HSE06 on r2SCAN+rVV10 geometries predicts that calcium and titanium co-doped zinc blende GaN, 8.33 at.% Ca and 8.33 at.% Ti on the cation sublattice (zero stress, one Ga<sub>40</sub>Ca<sub>4</sub>Ti<sub>4</sub>N<sub>48</sub> special quasirandom structure (SQS)) (remark: not checked against measurements) has an energy difference from the wurtzite phase, E − E<sub>wurtzite</sub> of 18.1 meV per formula unit.
LDA gives Y-doped rocksalt Al<sub>0.75</sub>Sc<sub>0.25</sub>N with 16.7% of the cation sites substituted (zero stress, one Al<sub>28</sub>Sc<sub>12</sub>Y<sub>8</sub>N<sub>48</sub> special quasirandom structure (SQS)) (remark: the same calculation in r2SCAN+rVV10 missed its lab check) an energy difference from the wurtzite phase, E − E<sub>wurtzite</sub> of 56.7 meV per formula unit.
HSE06 on r2SCAN+rVV10 geometries gives planar-constrained hexagonal h-AlN with 8.33% of the cations replaced by Mg and 4.17% by Ta (zero stress, one Al<sub>42</sub>Mg<sub>4</sub>Ta<sub>2</sub>N<sub>48</sub> special quasirandom structure (SQS)) (remark: not checked against measurements) an energy difference from the wurtzite phase, E − E<sub>wurtzite</sub> of 163.1 meV per formula unit.
r2SCAN+rVV10 gives zincblende AlN with 50% Y cation substitution (zero stress, one Al<sub>24</sub>Y<sub>24</sub>N<sub>48</sub> special quasirandom structure (SQS)) (remark: not checked against measurements) an energy difference from the wurtzite phase, E − E<sub>wurtzite</sub> of 164.0 meV per formula unit.
PBEsol gives zinc blende AlN with Ca on 8.33% of the cation sites and Zr on 8.33% of the cation sites (stress-free, one quasi-random Al40Ca4Zr4N48 cell) (remark: not checked against measurements) an energy difference from the wurtzite phase, E − E<sub>wurtzite</sub> of 58.7 meV per formula unit.
r2SCAN+rVV10 predicts that layered h-AlN (constrained flat) with 25% B on the cation sublattice and the dopants successively filling adjacent c-planes (variable-cell relaxation to zero stress, Al<sub>36</sub>B<sub>12</sub>N<sub>48</sub> supercell) (remark: not checked against measurements) has an energy difference from the wurtzite phase, E − E<sub>wurtzite</sub> of 558.5 meV per formula unit.
PBEsol gives layered hexagonal ZnO doped with 16.7 cat% Be, held flat (zero stress, one Zn<sub>40</sub>Be<sub>8</sub>O<sub>48</sub> special quasirandom structure (SQS)) (remark: not checked against measurements) an energy difference from the wurtzite phase, E − E<sub>wurtzite</sub> of 175.1 meV per formula unit.
r²SCAN predicts that zinc blende Al0.83Sc0.17N with Lu on 4.17% of the cation sites (stress-free, one quasi-random Al38Sc8Lu2N48 cell) (remark: not checked against measurements) has an energy difference from the wurtzite phase, E − E<sub>wurtzite</sub> of 82.3 meV per formula unit.
r2SCAN+rVV10 predicts that planar-constrained hexagonal h-AlN with 33.3% of the cations replaced by Mg and 16.7% by Ta (zero stress, one Al<sub>24</sub>Mg<sub>16</sub>Ta<sub>8</sub>N<sub>48</sub> special quasirandom structure (SQS)) (remark: not checked against measurements) has an energy difference from the wurtzite phase, E − E<sub>wurtzite</sub> of -12.2 meV per formula unit.
r²SCAN gives layered hexagonal (held flat) Al0.83Sc0.17N with Lu on 12.5% of the cation sites (stress-free, one quasi-random Al34Sc8Lu6N48 cell) (remark: not checked against measurements) an energy difference from the wurtzite phase, E − E<sub>wurtzite</sub> of 133.9 meV per formula unit.
LDA gives zinc blende AlN with In on 41.7% of the cation sites (stress-free, one quasi-random Al28In20N48 cell) (remark: not checked against measurements) an energy difference from the wurtzite phase, E − E<sub>wurtzite</sub> of 4.2 meV per formula unit.
LDA predicts that ZB GaN:Mg,O (2.08% of cations replaced by Mg, 2.08% of anions by O) (zero stress, one Ga<sub>47</sub>MgN<sub>47</sub>O special quasirandom structure (SQS)) (remark: not checked against measurements) has an energy difference from the wurtzite phase, E − E<sub>wurtzite</sub> of 12.4 meV per formula unit.
LDA predicts that Y-doped rocksalt AlN with 8.33% of the cation sites substituted (zero stress, one Al<sub>44</sub>Y<sub>4</sub>N<sub>48</sub> special quasirandom structure (SQS)) (remark: the same calculation in r2SCAN+rVV10 missed its lab check) has an energy difference from the wurtzite phase, E − E<sub>wurtzite</sub> of 232.9 meV per formula unit.
r²SCAN gives layered hexagonal (held flat) GaN with Sr on 12.5% of the cation sites and Ti on 12.5% of the cation sites (stress-free, one quasi-random Ga36Sr6Ti6N48 cell) (remark: not checked against measurements) an energy difference from the wurtzite phase, E − E<sub>wurtzite</sub> of 359.4 meV per formula unit.
PBEsol predicts that rock salt Al0.75Sc0.25N with Zr on 18.8% of the cation sites and compensating vacancies on 6.25% of the cation sites (stress-free, one quasi-random Al24Sc12Zr9N48 cell) (remark: the same calculation in r2SCAN+rVV10 missed its lab check) has an energy difference from the wurtzite phase, E − E<sub>wurtzite</sub> of -41.1 meV per formula unit.
PBEsol predicts that layered hexagonal (held flat) AlN with La on 25% of the cation sites (stress-free, one quasi-random Al36La12N48 cell) (remark: not checked against measurements) has an energy difference from the wurtzite phase, E − E<sub>wurtzite</sub> of 266.2 meV per formula unit.